## GeV3O9 [Cc]
r2SCAN+U and HSE06 results
remark: signs depend on the cell's orientation
piezoelectric strain coefficient (d11): -2.1 pC/N
piezoelectric strain coefficient (d12): 1.0 pC/N
piezoelectric strain coefficient (d13): -0.2 pC/N
piezoelectric strain coefficient (d15): -1.0 pC/N
piezoelectric strain coefficient (d24): 0.3 pC/N
piezoelectric strain coefficient (d26): 0.9 pC/N

## Mn3Co2O8 [Pmn2_1]
r2SCAN+U and PBEsol+U results
remark: signs depend on the cell's orientation
piezoelectric strain coefficient (d15): -1.7 pC/N
piezoelectric strain coefficient (d24): -3.0 pC/N
piezoelectric strain coefficient (d31): 0.4 pC/N
piezoelectric strain coefficient (d32): -0.1 pC/N
piezoelectric strain coefficient (d33): -1.6 pC/N